Within DFT (PBEsol), K3Au2Br in P4/mmm (remark: doubtful: the gap is so narrow that the bands may be inverted) is found to have a hole mass (harmonic mean over directions) of 0.217 m_e.